Calculated properties

ScNi4Cu in F-43m was studied in mBEEF, where its ΔHf equals -0.31 eV atom⁻¹. Within HSE06, MnHfBa2O6 in Fm-3m (remark: not the ground state) is found to have a ΔHf of -2.83 eV atom⁻¹. tetragonal scheelite NbLuO4 (biaxial ε∥ = +0.5%, (001) plane) was studied in PBEsol, where its lowest q = 0 optical phonon frequency ν_opt (minus sign if imaginary) equals 102.2 cm^-1, its average high-frequency dielectric constant equals 5.029, its isotropically averaged refractive index n(λ → ∞) equals 2.243 and its refractive index difference ne − no equals -0.084. Pb3GeSi6 in R3m was studied in rev-vdW-DF2, where its calculated bandgap energy equals 0.00 eV.